Simulation summary

We ran r2SCAN on orthorhombic CaIr2O5 [Pnnm] and found that its formation energy is -1.50 eV per atom.